formula  symmetry  case  method  remark  ionization energy [eV]
tetragonal ZrRa2O4(100)  I4/mmm  10.5 Å thin film  r2SCAN  -  3.57
GaSe2  -  2D slab  vdW-DF  -  4.61
tetragonal hafnium monosulfide(100)  I41md  11.8 Å thin film  PBEsol  -  4.25
tetragonal NaRbSe(100)  P4/nmm  12.0 Å thin film  PBEsol+D3(BJ)  -  3.79
rhombohedral uranyl fluoride  R-3m  2D slab, number of layers: 3  rVV10+SOC  -  8.89
monoclinic Bi2AgO3F(010)  P21/m  7.1 Å thin film  HSEsol+SOC  -  6.11
monoclinic TiCs2F4Cl2(010)  C2/m  13.7 Å thin film  r2SCAN  -  7.49
orthorhombic Ga2In3PSb4(100)  Imm2  8.8 Å thin film  r2SCAN  -  4.74
monoclinic ZnSnO2(010)  Pm  8.5 Å thin film  PBEsol  -  4.57
Sn2GeSi  P21/m  (010) surface, 4.3 Å film, hydrogen-capped  PBEsol  -  4.94
tetragonal AgLaOSe(101)  P4/nmm  11.2 Å thin film  HISS+SOC  -  3.65
LiInI4O12  -  Ti substituting for I (site 2 of 2) in a sheet, 1 in 8  PBEsol  doubtful  6.90
orthorhombic Ge4SSe3  Cmc21  2D slab, number of layers: 2  HLE16  doubtful  6.00
monoclinic SnPb3Se2Te2(010)  Cm  11.0 Å thin film  LDA  -  4.78
orthorhombic HgCdSSe(100)  Pmn21  10.6 Å thin film  BEEF-vdW  -  5.93
orthorhombic Ca2SrTe3(001)  Immm  6.8 Å thin film  vdW-DF3-opt2  -  4.22
rhombohedral AgF2H(11-20)  R-3m  3.7 Å thin film  revTPSS  -  6.28
cubic AuBa2P(110)  Fm-3m  11.0 Å thin film  MS1  -  2.97
tetragonal LiKS(100)  P4/nmm  17.1 Å thin film  r2SCAN  -  4.26
GaZn2AgS4  -  (100) thin film, approximately 11 Å in thickness, {110}-oriented in the parent tetragonal frame, tellurium in place of the outermost sulfur  HSE06  -  5.87
Cs2SnCl6  P-3m1  (10-10) surface, 12.5 Å film  PBEsol  -  6.31
BSe  R-3m  sheet, 2 layers  HSE12  -  6.03
tetragonal RuCs2O2Cl4(100)  I4/mmm  3.6 Å thin film  r2SCAN  -  6.54
monoclinic TiGeTe6  C2/m  2D slab, number of layers: 2  r2SCAN+rVV10  -  4.92